Simulation summary

* monoclinic Ta4Nb2N3 [No. 8]: DFT-PBEsol volume 13.1 Å3/atom
* β-V2N [No. 162]: DFT-PBEsol volume 10.2 Å3/atom
* orthorhombic W2MoSi6 [No. 21], -1% uniaxial deformation along [001]: optB88-vdW volume 13.7 Å3/atom
* trigonal ScIn2AlN4 [No. 156]: PET-MAD-S 1.6 (machine-learned potential) volume 14.0 Å3/atom